| formula | symmetry | system | theory | remark | result | measured |
|---|---|---|---|---|---|---|
| film of cubic LuS(100) on cubic ZnS(100) | - | - | r2SCAN+rVV10 with HSE06 band edges | this method failed a lab check: a barrier's change between two metals on one substrate | electron barrier 0.194 eV; hole barrier 3.21 eV | - |
| hexagonal BeO(101̄0)/hexagonal MgTe(101̄0) heterointerface | - | - | r2SCAN+rVV10 with HSE06 band edges | - | valence offset (film less substrate) -3.82 eV; conduction offset (film less substrate) 2.66 eV | - |
| orthorhombic AlCuHf₇ | Cmmm, no. 65 | - | DFT-r2SCAN | - | shear modulus 56 GPa; Young's modulus 144 GPa | - |
| cubic BeTe(100)/orthorhombic SiS₂(010) heterointerface | - | - | r2SCAN+rVV10 with HSE06 band edges | - | valence offset (film less substrate) 3.32 eV; conduction offset (film less substrate) 1.83 eV | - |
| hexagonal ThNi₂(0001)/cubic MgO(100) interface | - | - | r2SCAN+rVV10 | - | shortest distance across 2.09 Å; interface dipole 1.83 eV | - |
| In₀.₂₅Al₀.₇₅N–AlN heterointerface, (101̄0) orientation, at the in-plane lattice constant of Al₀.₇₅Ga₀.₂₅N | - | - | HSE06+SOC | - | theoretical second layer's gap 5.57 eV | - |
| cubic AuZn(100)/hexagonal GaN(101̄0) interface | - | - | r2SCAN+rVV10 | this method failed a lab check: work of separation | work of separation 2.30 J/m² | - |
| orthorhombic ZrSi(010)/cubic SrO(100) interface | - | - | r2SCAN+rVV10 | - | shortest distance across 2.97 Å; interface dipole 1.75 eV | - |
| NbS₂/SnSe₂ monolayer | - | - | r2SCAN+rVV10 with HSE06 band edges | this method failed a lab check: a barrier's change between two contacts, against spectra | electron barrier 0.992 eV; hole barrier 0.443 eV | - |
| orthorhombic Sc₂Te₃(001)/tetragonal AlInAs₂(100) [zincblende (110)] heterointerface | - | - | r2SCAN+rVV10 with HSE06 band edges | - | valence offset (film less substrate) 0.435 eV; conduction offset (film less substrate) -0.634 eV | - |
| cubic MgO(100)/trigonal BaZnO₂(101̄2) interface, fit 2 | - | - | r2SCAN+rVV10 | - | work of separation 0.940 J/m²; shortest distance across 2.01 Å; interface dipole 0.448 eV | - |
| cubic KCl(100)/cubic Bi₁₂GeO₂₀(100) interface | - | - | r2SCAN+rVV10 | - | work of separation 0.425 J/m²; shortest distance across 2.52 Å; interface dipole -0.541 eV | - |
| monoclinic AlScYLaO₆ | Pc, no. 7 | (010) surface plane | DFT-r2SCAN | - | ionization energy 5.85 eV | - |
| orthorhombic GeS(001)/cubic SrO(100) heterointerface | - | - | r2SCAN+rVV10 with HSE06 band edges | - | valence offset (film less substrate) 1.73 eV; conduction offset (film less substrate) -1.35 eV | - |
| Cr(110) on an orthorhombic perovskite-structured CaTiO₃(100) substrate | - | - | r2SCAN+rVV10 | this method failed a lab check: a work of adhesion's change between two substrates | work of separation 2.00 J/m²; work of adhesion (at most twice the metal's surface energy) 2.00 J/m²; contact angle 111 degrees | - |
| P-6m2 MoP(10-10) on P63mc AlN(10-10) | - | - | r2SCAN+rVV10 | - | shortest distance across 1.81 Å; interface dipole 2.29 eV | - |
| Ti(0001) on a fluorite-structured SrF₂(111) substrate | - | - | r2SCAN+rVV10 | - | spacing 1.33 Å | - |
| C2/m SrBi2O4(100) on R3m GeTe(11-20) | - | - | r2SCAN+rVV10 with HSE06 band edges | - | valence offset (film less substrate) -0.966 eV; conduction offset (film less substrate) 1.86 eV | - |
| Pnma SrSnO3(010) on Pm-3m CsPbBr3(100) | - | - | r2SCAN+rVV10 | - | work of separation 1.30 J/m²; shortest distance across 2.45 Å; interface dipole -0.890 eV | - |
| GaAs–In₀.₅Ga₀.₅P heterointerface, (001) orientation, at the in-plane lattice constant of GaAs | - | - | HSE06+SOC | - | electron barrier from the first layer into the second 0.175 eV; hole barrier from the first layer into the second 0.461 eV; theoretical first layer's gap 1.30 eV; theoretical second layer's gap 1.94 eV | the interface of Ga0.5In0.5P with GaAs: valence band offset = 262 meV (GaAs's edge is the higher, film, lattice-matched, from band gap difference of 483 meV minus measured conduction band offset, infrared intersubband absorption); the interface of GaAs with Ga0.5In0.5P: conduction band offset = 108 meV, or 0.108 eV (Ga0.5In0.5P's edge is the higher, composition x about 0.5, internal photoemission) |
| cubic KBr(100)/orthorhombic BaSiN₂(010) interface | - | - | r2SCAN+rVV10 | - | work of separation 0.399 J/m²; shortest distance across 3.04 Å; interface dipole 1.26 eV | - |
| Si(100) covered by HfGe | - | - | r2SCAN with HSE06 band edges | - | electron barrier 0.341 eV; hole barrier 0.778 eV | - |
| cubic Co₂FeAl(110)/tetragonal InGaAs₂(112) [zincblende (110)] interface | - | - | r2SCAN+rVV10 | this method failed a lab check: work of separation | work of separation 2.17 J/m² | - |
| tetragonal Cu₂Hf₂Th₂O | I4/mmm, no. 139 | - | DFT-r2SCAN | the magnetic order is undecided | magnetic moment 0.15 μB per atom | - |
| orthorhombic Al₂CO | Pna2₁, no. 33 | - | r2SCAN+rVV10 | - | bulk modulus 167 GPa | - |
| orthorhombic Sc₃P | Cmcm, no. 63 | - | DFT-r2SCAN | - | density 3.35 g/cm³; cohesive energy 4.76 eV/atom; states at Fermi level 0.741 per eV per atom | - |
| P63/mmc MoS2(0001) on P63/mmc WS2(0001) | - | - | r2SCAN+rVV10 with HSE06 band edges | - | valence offset (film less substrate) -0.232 eV; conduction offset (film less substrate) -0.290 eV | - |
| W(111)/phosphorene monolayer | - | - | r2SCAN+rVV10 with HSE06 band edges | the sheet didn't stay whole; this method failed a lab check: a barrier's change between two contacts, against spectra | electron barrier 0.844 eV; hole barrier 0.673 eV | - |
| film of cubic YB₆(110) on cubic CaS(100) | - | - | r2SCAN+rVV10 with HSE06 band edges | this method failed a lab check: a barrier's change between two metals on one substrate | electron barrier 0.836 eV; hole barrier 2.56 eV | - |
| Ti2Ni8IrPtAl4 | Cmm2 | - | DFT-r2SCAN | - | shear modulus 47 GPa; Young's modulus 131 GPa | - |
| trigonal SiO₂(101̄0)/orthorhombic Zn₂PN₃(100) interface | - | - | r2SCAN+rVV10 | - | shortest distance across 1.76 Å | - |
| Fm-3m BaS(100) on Fm-3m MgO(100), fit 2 | - | - | r2SCAN+rVV10 | - | work of separation 0.455 J/m²; shortest distance across 2.90 Å; interface dipole -0.0879 eV | - |